- model SiOCH: methylated a-SiO2, 2.8 Si-CH3 nm⁻², 1.4 OH nm⁻², reaction [CHO2]* + Ru(EtCp)2 → EtCp* + [CHO2]Ru(EtCp) (Ru(EtCp)2 = bis(ethylcyclopentadienyl)ruthenium) at a full inhibitor layer of HCOOH (bound by HCOOH + OH* → CHO2* + H2O; 1.4 per nm²), less one molecule per cell,, A = 1.45 nm² per cell: ωB97M-V//r2SCAN+rVV10 (remark: not checked against measurements; one patch of a glass that a learned potential made; the slab may have a lower form) reaction energy to the adsorbed products, relative to the separated reactants 2.02 eV, overall energy change of reaction from isolated reactants to isolated products 3.02 eV
- the reaction CH2CHC* → CHCHC* + H* on Mo/Si-terminated tetragonal MoSi2(110): optB88-vdW//rev-vdW-DF2 (remark: not checked against measurements) reaction energy for separately adsorbed reactants and products 0.09 eV
- bare bixbyite In2O3(111), reaction Hf(NMe2)4 → Hf(NMe2)3* + NMe2* (dissociative adsorption), A = 1.78 nm² per surface cell: r2SCAN+rVV10 (remark: not checked against measurements; charge probably enters the slab's conduction band, so it's sensitive to the k-mesh and method) energy of the product relative to the separated reactants -3.52 eV, energy change from the separated reactants to the product, at the best site located -3.73 eV
- dissociation of adsorbed BO into adsorbed B and O on Si-terminated TaSi2(10-12): RPBE//rev-vdW-DF2 (remark: not checked against measurements; the surface itself rearranges) reaction energy for separately adsorbed reactants and products -0.57 eV
- bare Mo(110), reaction MoO2Cl2 → MoO2Cl* + Cl* at a full inhibitor layer of trimethylamine (bound by NMe3 → C3H8N* + ½ H2; 3.3 per nm²), less one molecule per cell,, 1.54 nm² cell: rev-vdW-DF2//r2SCAN+rVV10 (remark: not checked against measurements; its electronic state is in doubt) reaction energy to the adsorbed products, relative to the separated reactants -4.47 eV
- surface reaction Al(CH3CH(CH2)CH3)2(ads) + ScI3(ads) → Al(CH3CH(CH2)CH3)2I(ads) + ScI2(ads) on Al/Sc-terminated Al3Sc(111): rev-vdW-DF2 (remark: this method puts whole depositions too far uphill; an adsorbate has partly split) reaction energy for separately adsorbed reactants and products 0.84 eV
- the reaction Ru(C2H5)Cp(CO)2* + H* → Ru(C2H5)(CO)2* + CpH* on Ru(10-15): rev-vdW-DF2 (remark: this method puts whole depositions too far uphill) reaction energy for separately adsorbed reactants and products -1.45 eV
- amorphous Si3N4 with 4.3 NH2 and 4.3 NH per 100 Å² of surface, reaction MeSH → SMe* + H* (by S-H scission, opening one of the surface's Si-N bonds; MeSH = methanethiol), A = 1.16 nm² per cell: HSE06-D3(BJ)//r2SCAN+rVV10 (remark: not checked against measurements; its edge-sharing tetrahedra may be unusually reactive; one patch of a glass that a learned potential made; the slab has a lower form) reaction energy to the adsorbed products, relative to the separated reactants -0.56 eV
- Si(100)-(2×1) surface with every surface dimer terminated by one Br per atom, etch step (*Si)2SiBr2 + F(g) → (*Si)SiBr2F + *Si• (F• breaking the Si-Si back bond; once the site has reacted with 1 Br2), surface area of 1.18 nm² per cell: HSE06-D3(BJ)//r2SCAN+rVV10 (remark: not checked against measurements; includes the strain of a crowded layer; its electronic state is in doubt; one ligand starts as a bridge to another atom; other bonds change too) E(product) − E(separated reactants) -3.64 eV
- the reaction Al(N(CH3)2)Br* → AlBr* + N(CH3)2* on Al-terminated γ-TiAl(110): r2SCAN+rVV10//rev-vdW-DF2 (remark: this method puts whole depositions too far uphill; the slab's lower magnetic state isn't used) reaction energy for separately adsorbed reactants and products 0.48 eV
- the reaction cyclo[CCHCHCHCH]* → CHCHCHCHC* on N/Ti-terminated TiN(100): r2SCAN+rVV10//rev-vdW-DF2 (remark: not checked against measurements) reaction energy for separately adsorbed reactants and products 1.59 eV
- the reaction CH3C(N)NC(CH2)CH2O* → CH3C(N)NC(CH2)CHO* + H* on Cu(111): rev-vdW-DF2 (remark: not checked against measurements) reaction energy for separately adsorbed reactants and products 0.39 eV
- the reaction PtCl2(CO)2* + Si* → PtCl(CO)2* + SiCl* on Si-terminated PtSi(011) (axes b < a < c): r2SCAN+rVV10//rev-vdW-DF2 (remark: this method puts whole depositions too far uphill; a pose with a barely broken bond is lower; a bond is so stretched that an adsorbate may be little more than its pieces) reaction energy for separately adsorbed reactants and products -1.00 eV
- the reaction Ta(CH3)(NH2)Cl2* → Ta(NH2)Cl2* + CH3* on N-terminated ε-TaN(10-11): r2SCAN+rVV10//rev-vdW-DF2 (remark: this method puts whole depositions too far uphill) reaction energy for separately adsorbed reactants and products -0.43 eV
- a-Ta2O5 with an OH site density of 4.7 sites/nm², reaction O-H* + Hf(NMe2)4 → O-Hf(NMe2)3* + HNMe2 (Hf(NMe2)4 = tetrakis(dimethylamido)hafnium) at a full inhibitor layer of aniline (bound by aniline + OH* → C6H6N* + H2O; 3.9 per nm²), less one molecule per cell,, A = 1.27 nm² per cell: ωB97M-V//r2SCAN+rVV10 (remark: not checked against measurements; one patch of a glass that a learned potential made; the slab has a lower form) reaction energy to the adsorbed products, relative to the separated reactants -2.14 eV, overall energy change of reaction from isolated reactants to isolated products -1.49 eV
- NiAl(110) at a terrace Cl density of 6.5 per nm², etch step *AlCl + *Cl → AlCl2(g) (the Al is an adatom, and takes Cl from the terrace), surface area of 0.92 nm² per cell: RPBE//r2SCAN+rVV10 (remark: not checked against measurements; the open-shell product is less sure) reaction energy to the separated products 1.68 eV, desorption energy (E_des) of the gas-phase product 1.99 eV, product desorption energy, starting from its lowest-energy adsorption mode found 2.16 eV